First-principles data

TASK on r2SCAN+rVV10 geometries gives a parallel-plate capacitor of wurtzite-type Al0.67Sc0.33N(0001) with both Pt(111) plates grounded (8 cation planes thick, ordered alloy with zigzag chains of the rarer cation, fcc Pt strained to fit the film, single domain, with 1/3 O added for each outermost cation at its top interface, polarized toward the top interface) (remark: the same calculation in HSE06 missed its lab check; an interface reacted) an electron injection barrier at the electrode from which the polarization points away of 2.14 eV, an electron barrier Φe at the interface with positive bound polarization charge of 1.30 eV, a p-type SBH (polarization away from the interface) of 1.56 eV and a hole Schottky barrier height with polarization pointing toward the interface of 2.39 eV.
LAK + Landauer transport gives the S-decorated (11-23)[1-100] symmetric tilt grain boundary in hcp Ru (substituting for Ru, 3.63 solute atoms per nm²) (remark: the same calculation in r2SCAN missed its lab check on pure metals' clean boundaries; the solute changed the boundary's structure; may not be converged) an excess specific resistance relative to the clean boundary of 0.226 fΩ m², an area-specific resistance of 0.883 fΩ m², an average probability of electron reflection of 60.7 % and an area-normalized Landauer conductance of 0.6870 ×10¹⁵ S/m².
r2SCAN gives interstitial H near the interface of nitrided SiO2 on Si0.75Ge0.25(110) strained to Si (0.5 Å into the amorphous SiO2 from interface 1, bonded to 1 N at charge +1, bonded to 1 Si at charge -1, Fermi level at the VBM of Si0.75Ge0.25, against H2 molecules) (remark: one site in one model; the H stays a proton, with its electrons on the stack's own atoms; not checked against measurements) a formation energy of the defect with charge q = 0 of 1.24 eV.
RPBE gives diffusion of the interstitial N along the (112)[1-10] symmetric tilt grain boundary in θ-CuAl2 (remark: not checked against measurements; some host atoms leave their sites in the lowest form) a migration energy barrier in the [1-10] direction of 1.73 eV, a migration energy barrier in the [11-1] direction of 1.73 eV, a lowest-direction migration energy relative to bulk of 0.23 eV and a migration barrier in the easiest direction minus the bulk's, plus the segregation energy of 0.11 eV.